crystal & symmetry & case & theory & remark & result \\
\hline
rhombohedral ScIn$_{3}$BN$_{5}$ & R3m, #160 & - & DFT (r2SCAN) & - & volume 13.6 Å³/atom \\
Ba2Y2O5 & C2/m & -1.5% uniaxial strain along [100] & DFT (r2SCAN) & - & lowest optical phonon at the zone centre (negative if imaginary) 87.52 cm⁻¹; mean electronic relative permittivity 3.923; long-wavelength refractive index (mean over directions) 1.981 \\
SrNiAuZn & R3m & - & hybrid DFT (HSE06) & - & formation energy -0.34 eV/atom \\
L12 Ni$_{3}$Sn & - & - & AM05 & - & density of states within about 0.2 eV of the Fermi level 0.699 states/eV per atom; mean Fermi velocity 1.530 10⁵ m/s; Drude plasma energy (mean over directions) 1.765 eV; resistivity times mean free path, ρλ (mean over directions) 26.44 10⁻¹⁶ Ω m² \\
trigonal Mg$_{2}$Al$_{2}$S$_{2}$Se$_{3}$ & P-3m1, #164 & - & PET-OMat-S+D3(BJ) (machine-learned potential) & without LO-TO splitting & highest zone-center phonon frequency 583 cm-1 \\
triclinic TaV$_{3}$O$_{10}$ (tantalum vanadium oxide) & P1, #1 & - & DFT (PBEsol) & - & shear modulus (Hill average) 65.77 GPa; Young's modulus (Hill average) 166.0 GPa; highest zone-centre vibration of the computed cell 964.5 cm⁻¹; energy of mixing from Ta2O5 and V2O5 in the C2/c structure 7.889 meV/atom; Poisson's ratio (Hill average) 0.262; longitudinal speed of sound in a polycrystal 6.098 km/s \\
monoclinic SnZr$_{2}$S$_{2}$Se$_{4}$ & C2, #5 & - & mTASK & - & mean electron effective mass 0.48 m_e \\
trigonal NbMoSi$_{4}$C$_{6}$ & P3m1, #156 & - & TM & - & formation energy 0.03 eV/atom \\